{"formula": "free film of polar orthorhombic (Pmn21) HfO2", "case": "with water at a chemical potential of -1.5 eV from a free molecule's energy at 0 K, from bulk and surface energies alone", "xc": "one-shot HSE06 on r2SCAN+rVV10 orbitals and geometries", "remark": "the same calculation in r2SCAN+rVV10 missed its lab check; rough under about 2 nm", "thickness below which it is more stable than the monoclinic (P21/c) phase (at that phase's density) [nm]": 1.0}